First-principles data

Calculations on Hf3Mn2Ag (space group P4/mmm) with HSE06 yield an elastic stiffness coefficient c33 of 191.0 GPa, an elastic stiffness coefficient c44 of 69.63 GPa, a VRH Poisson's ratio of 0.273, a longitudinal wave velocity of the polycrystalline aggregate of 4.425 km s⁻¹, a transverse acoustic velocity vT in polycrystalline form of 2.473 km s⁻¹ and a θD from elastic constants of 317.5 K.

With PBEsol, we obtain for SnS3 (tin sulfide) (space group P4/nmm, No. 129) (remark: doubtful) a density of states within about 0.2 eV of the Fermi energy of 0.248 states/eV per atom.